Simulation summary

Calculations on the (10-10) surface plane of Y6Ga2Al in P-62m (t_film = 20.2 Å) with r2SCAN+SOC yield a specific surface energy of 1.00 J/m².

Calculations on the (110) surface plane of Nb5W3 in P4/mmm (t_film = 9.1 Å) with r²SCAN yield a specific surface energy of 2.66 J/m².

With SevenNet-l3i5 (machine-learned potential), we obtain for the (11-20) surface of La2CuZnSi2 in P-6m2 (8.3 Å film) a specific surface energy of 1.16 J/m².

With SevenNet-l3i5 (machine-learned potential), we obtain for the (010) surface plane of Fe5Ni6Cu in Cmmm (t_film = 5.3 Å) a specific surface energy of 2.41 J/m².

Calculations on the (111) surface plane of Sc2CrH6 in Fm-3m (t_film = 11.2 Å) with PET-OMat-S+D3(BJ) (machine-learned potential) yield a specific surface energy of 1.37 J/m².

With PBEsol, we obtain for the (110) surface of Na5H4F in C2/m (9.5 Å film) a specific surface energy of 0.60 J/m².

Calculations on the (100) surface plane of GaAl2PSb2 in Imm2 (t_film = 6.3 Å) with vdW-DF2 (remark: doubtful: it includes the strain energy of another functional's geometry) yield a specific surface energy of 0.57 J/m².

Calculations on the (001) surface of CsAlSe2 in C2/c (11.1 Å film) with LDA (remark: doubtful: it includes the strain energy of another functional's geometry) yield a specific surface energy of 0.50 J/m².

With r²SCAN, we obtain for the (110) surface of VGeO4 in I41md (6.6 Å film) a specific surface energy of 1.15 J/m².

Calculations on the (110) surface of MnCu2Al Heusler alloy in Fm-3m (8.3 Å film) with HSE06 (remark: doubtful: it includes the strain energy of another functional's geometry) yield a specific surface energy of 1.34 J/m².

With PET-OMat-S (machine-learned potential), we obtain for the (11-20) surface of TiAuAl in P-6m2 (4.3 Å film) a specific surface energy of 1.39 J/m².

With MACE-MPA-0 (machine-learned potential), we obtain for the (0001) surface plane of CoPd in R-3m (t_film = 8.4 Å) a specific surface energy of 1.13 J/m².

With rMS-RPBEl, we obtain for the (110) surface plane of MgPdAuZn in F-43m (t_film = 11.1 Å) (remark: doubtful: it includes the strain energy of another functional's geometry) a specific surface energy of 0.98 J/m².

With r²SCAN, we obtain for the (10-10) surface plane of YSc2Pd4In in R-3m (t_film = 4.0 Å) a specific surface energy of 1.34 J/m².

Calculations on the (11-20) surface plane of hexagonal perovskite RbCoCl3 in P6_3/mmc (t_film = 13.8 Å) with PBEsol yield a specific surface energy of 0.16 J/m².

Calculations on the (001) surface plane of BiGaO3 in P2_1/c (t_film = 11.3 Å) with PBEsol yield a specific surface energy of 0.45 J/m².

With r²SCAN, we obtain for the (100) surface plane of YSc2N3 in P2_1/m (t_film = 16.9 Å) a specific surface energy of 3.03 J/m².

Calculations on the (010) surface plane of PdGa3Sn in P2_1/m (t_film = 3.9 Å) with LDA (remark: doubtful: it includes the strain energy of another functional's geometry) yield a specific surface energy of 0.86 J/m².

Calculations on the (100) surface plane of Sr2Pd2Ag in P4/mbm (t_film = 18.5 Å) with PBEsol yield a specific surface energy of 0.81 J/m².

With MS-B86bl, we obtain for the (001) surface plane of Sc3SeS2 in Immm (t_film = 16.7 Å) (remark: doubtful: it includes the strain energy of another functional's geometry) a specific surface energy of 1.08 J/m².

Calculations on the (100) surface plane of Pt5Al in C2/m (t_film = 11.5 Å) with MEAM (force field) yield a specific surface energy of 2.32 J/m².

With LDA, we obtain for the (110) surface of Mg2Hf2Ti in I4/mmm (8.5 Å film) (remark: doubtful: it includes the strain energy of another functional's geometry) a specific surface energy of 1.76 J/m².

With EAM (force field), we obtain for the (10-11) surface plane of PtAg in R-3m (t_film = 4.8 Å) a specific surface energy of 1.63 J/m².

Calculations on the (100) surface plane of MnFe7 in Cmmm (t_film = 4.2 Å) with PBEsol (remark: doubtful) yield a specific surface energy of 2.98 J/m².